Simulation summary

ωB97M-V//r²SCAN+rVV10 gives the reaction Ga(dmae)2* + F* + Hdmae(g) → Ga(dmae)3* + HF(g) (dmae = 2-dimethylaminoethoxide) at a top Ga atom (originally bonded to 5 F) on GaF3(01-12) at its fivefold site (2.01 nm² cell) (remark: not checked against measurements; a state may be metastable) an energy of reaction for ligand uptake of -0.15 eV.
DFT (r2SCAN) gives Pca21-phase Hf0.5Zr0.5O2 doped with 12.5% Gd and 6.25% Si (cation-site basis) and containing 3.12% compensating O vacancies (O-site basis) (no applied stress, one SQS realization with cell contents Hf13Zr13Gd4Si2O62) (remark: not checked against measurements; a more distorted form of the stress-free polar phase is lower) a bulk modulus (Voigt–Reuss–Hill average) of 172 GPa and a shear modulus G (VRH) of 83 GPa.
r²SCAN+rVV10 gives a surface O atom (bonded to 2 Si, and to Hf of the adsorbate; 0.5 Å below the adsorbate-free surface's top heavy atom) beside intact adsorbed HfCp2Cl2 on dehydrated a-SiO2 surface carrying free OH groups (1.4 per nm²) alongside strained, exposed Si atoms (coverage = 0.69/nm2) (remark: one small patch, and a learned potential made the glass; the surface is metastable, as it has a lower form) a shortest O–Si bond length of 1.70 Å, a longest O–Si bond length of 1.92 Å and an O–Hf bond length to the adsorbate of 2.14 Å.
DFT (r2SCAN) gives P substituted on the Ni sublattice at the Si-terminated NiSi2(111) ‖ Si-terminated 3C-SiC(111) coincidence interface (Ni replaced by a solute atom 0.8 Å from the interface, coverage one solute per 1.13 nm², 9 and 13 surface cells matched, relative rotation 13.9°, SiC strained 2.9% and 2.9%) (remark: not checked against measurements; an idealized interface, with no sites tried inside the SiC) an impurity segregation energy with respect to a substitutional lattice site in bulk NiSi2 (negative if bound) of -1.15 eV.
rev-vdW-DF2 on r²SCAN+rVV10 geometries gives one Ar atom in a-Hf2Si2O5N2 (min.-energy site, 1 cell, d(center–nearest atom) = 3.1 Å in pristine glass, min. contact d(Ar···O) = 3.12 Å) (remark: not checked against measurements; a learned potential made the glass) a solution energy (relative to the free gas, negative if bound) of -0.27 eV.
r²SCAN on r²SCAN+rVV10 geometries predicts that the reaction In-O + H2 → In-H + H-O of one molecule with one In-O bond in a-InGaZnO4 (site: one bond selected for low TS energy, length: 2.2 Å, attacked In neighbours: 5 O, leaving O neighbours: 2 Zn + 2 In, angles to the bond at O: 103°, 104°, 105°) (remark: barely checked against measurements; a learned potential made the glass; other bonds change too; probably about 0.2 eV too low, to judge by coupled cluster on molecules; the search is unsure in glasses with a metal; reducing the cations instead may be far more favourable; includes a lasting rearrangement of the glass) has an E(TS) − E(free molecule) − E(empty glass) of 1.10 eV.
DFT (r2SCAN) predicts that H_i in the interfacial region of Al2O3 on Si(001) (0.8 Å into the Si from interface 1, the upper (001) face of Si against Al2O3, bonded to 1 O at charge +1, bonded to 1 Si at charge -1, Fermi level at the VBM of Si, against H2 molecules) (remark: one site in one model; not checked against measurements) has a ΔE_f, charge state 0 of 1.36 eV.
r²SCAN+rVV10//rev-vdW-DF2 gives the reaction Zr(N(CH3)2)4(g) + 3 [Al(CH3)2Cl]2(g) → ZrAl3(s) + 3 Al(CH3)Cl2(g) + 4 CH3NCH2(g) + 2 H2(g) + 9 CH3(g) (remark: this method missed its lab check, putting depositions too far uphill) a ΔE_rxn (electronic) of 24.49 eV, a reaction free energy ΔG(T = 200 °C, p_i = 1 bar for each gas) of 13.25 eV, a reaction free energy ΔG(T = 300 °C, p_i = 1 bar for each gas) of 11.25 eV and a reaction free energy ΔG(T = 400 °C, p_i = 1 bar for each gas) of 9.27 eV.
HSE06 + one-dimensional multiphonon theory gives an O-site vacancy (V_O) in romarchite (SnO) (N↑ − N↓ equivalent to 0 μB at q = +2 and 1 μB at q = +1) (remark: one charge is never the lowest (negative U); the carrier changes its orbital on the way; such values missed their lab check badly, and real capture can be far faster) a direct non-radiative multiphonon capture cross-section for holes at 300 K, defect initially in charge state +1 of 2.5e-16 cm², a direct non-radiative multiphonon capture cross-section for holes at 150 K, defect initially in charge state +1 of 3.1e-17 cm², a direct non-radiative multiphonon capture cross-section for holes at 450 K, defect initially in charge state +1 of 6e-16 cm², a hole capture coefficient C_p at 300 K by direct multiphonon capture, initial charge state +1 of 1.7e-09 cm³/s and an activation energy of the hole capture cross section near 300 K for charge state +1 of 0.06 eV.
r²SCAN ΔSCF predicts that a Ga atom (with a share of the trapped electrons; neighbours O at 1.87, 1.95 and 1.97 Å; nearest metal In at 2.65 Å; 1.81 Å from the defect) at an O vacancy holding one H (charge -1; as H on metal; the missing O was bonded to 2 In and 1 Ga; nearest metals In at 1.6 Å, Ga at 1.8 Å, In at 2.2 Å, In at 3.5 Å and In at 3.5 Å) in amorphous In-Ga-O with In:Ga = 2:1 (remark: not checked against measurements; a learned potential made the glass; it may ionize in a larger cell; metals trap two of the electrons, and in HSE06 such forms are almost never as stable as charge +1; without the cell's charged background, about 0.2 eV higher per unit of positive charge) has an E_B(Ga 2p) − ⟨E_B(Ga 2p, defect-free film)⟩ of -0.39 eV.
DFT (r2SCAN) gives an O atom (bonded to 2 In, 1 Ga and 1 Zn; 2.86 Å from the defect) at an O vacancy (charge +2; the missing O was bonded to 2 In and 2 Zn; nearest metals Zn at 2.3 Å, In at 2.3 Å, In at 2.4 Å, Zn at 2.9 Å and Zn at 3.2 Å) in amorphous In-Ga-Zn oxide (In:Ga:Zn = 1:1:2) (remark: not checked against measurements; a learned potential made the glass; includes a lasting rearrangement of the glass; without the cell's charged background, about 0.2 eV higher per unit of positive charge; with the core hole its sign may differ) an O 1s binding energy shift in the initial-state approximation, relative to the O mean in the pristine film of 0.45 eV and a ΔE_B(O 1s, initial state) with respect to the same site in the defect-free cell of 0.46 eV.
B3LYP-D4/C-PCM predicts that the second intermediate in the aqueous cleavage of the Ta-N bond of TaO(OH)2-NHTaO(OH)2 (a cluster model of the oxidised surface of a nitride of Ta) by H3PO4 (3 further explicit waters, etchant at 1 mol/L, a path on which the metal first binds the new group; at this point: with the bond whole and a new group other than water on the metal) has a Ta–N(leaving group) distance of 2.266 Å.
RPBE gives Ni at the coincidence interface of Ru(0001) with Ti(0001) (one solute atom per 1.01 nm², matched at 16:13 surface cells, rotated by 13.9°, Ti strained by 2.2% and 2.2%) (remark: the same calculation in r2SCAN missed its lab check; an idealized interface, with no sites tried inside the Ti; the conductor would break within itself first) a Δ(2γ_int) per solute atom in the Rice-Wang model, solute on the Ru fracture surface (negative = embrittling) of 0.10 eV.
rev-vdW-DF2 gives solid C12H36ClN2SbSi4 (SMILES C[Si](C)(C)[N]([Sb]([Cl])[N]([Si](C)(C)C)[Si](C)(C)C)[Si](C)(C)C) (crystalline molecular solid, P21/c symmetry, primitive-cell Z = 4) a mass density of 1.403 g cm⁻³ and a unit-cell length along the unique axis of 23.649 Å.
binary-encounter-Bethe (BEB) theory on G0W0 levels//ωB97X-D3(BJ) gives gaseous BH2(NHtBu) (name: (tert-butylamino)borane) (remark: this method missed its lab check) a maximum total ionisation cross section by electron impact of 16.5 Å².
DFT-PBEsol predicts that the Zn_5 cluster on a 1T-HfS2 monolayer (no reaction with the surface) (remark: the same calculation in r2SCAN+rVV10 missed its lab check) has a relative energy of the upright or heaped isomer with respect to the flat-lying isomer of 0.26 eV.
r²SCAN on HSE06 geometries gives the Si–C complex (Si_N–C_N) in beta-Si3N4 (charge -1, spin 1/2, on the N site with 3 Si at a mean 1.73 Å and the N site with 3 Si at a mean 1.73 Å, about C1 symmetry, nucleus: Si with 4 N at 1.69 to 1.74 Å, 3.05 Å from the atom with the most spin) (remark: this charge is never the stable one) an integrated spin magnetization in the atom's Voronoi volume of 0.012 electrons.
rev-vdW-DF2 predicts that the CoCl2 adsorbate on the CoSi(100) slab with mixed Co–Si termination and a pre-existing Cl adlayer of 8.5 atoms/nm² (simulation cell of 1.17 nm² in the surface plane) (remark: the surface itself rearranges; the layer rearranges into a higher form than its reference, and a lower one may exist; an adsorbed state may be short-lived) has a net Bader charge of the adsorbate of -0.49 e, a Δφ on adsorption of 0.39 eV and a maximum harmonic vibrational wavenumber of the adsorbate of 347 1/cm.
ωB97M-V//r²SCAN+rVV10 predicts that the reaction Cd* + 2 F* + Si(CH3)3(OCH3)(g) → Cd vacancy + CdF(OCH3)(g) + SiF(CH3)3(g) at a top Cd atom (originally bonded to 7 F) on CdF2 (111) (lateral cell area of 1.50 nm²) (remark: r2SCAN+rVV10 missed its lab check on which materials etch) has an energy of the overall reaction per atom removed of 4.64 eV.
r²SCAN on r²SCAN+rVV10 geometries predicts that the adsorbed product of the step O-H* + AlMe2(OiPr) → O-AlMe(OiPr)* + CH4 on amorphous HfO2 with 6.7 OH groups/nm² (coverage = 0.84/nm2) (remark: one small patch, and a learned potential made the glass; the product may have lower forms) has an adsorbate-induced VL shift vs. the surface before adsorption of 0.09 eV.
PBEsol (partly with r²SCAN force constants) + T-matrix gives Sb on C's site in C in Fd-3m (charge +1) (remark: not checked against measurements; from a small supercell, whose images affect the defect strongly) a lowest phonon scattering resonance frequency (sharp or broad) from phase-shift analysis of 6.5 THz.
rev-vdW-DF2 gives the reaction SiHC(CH3)(NCH3)2* → SiC(CH3)(NCH3)2* + H* on Co(0001) (remark: not checked against measurements) a reaction energy at infinite separation of the adsorbed species of -0.87 eV.
ωB97M-V/SMD//B3LYP-D4 predicts that the aqueous cleavage of the Si-N bond of Si(OSi(OH)3)(OH)2-NHSiH3 (a cluster model of nitride with silica on it) by F⁻ with NH4⁺ (microsolvated by 3 additional H2O, c(preassociated etchant) = 1 mol/L, associative path) (remark: this method missed its lab check) has a Gibbs free energy of the product complex relative to the separated reactants at 25 °C of -11.2 kJ/mol.
HSE06 at r²SCAN's lattice predicts that the P–As complex (P_N–As_N) in alpha-GaN (charge +1, C1 symmetry, local vibrational mode: the 2nd highest of 3, in a phonon gap) (remark: its lab check passed, but had no case like this) has a harmonic wavenumber ν̃ of 467 1/cm.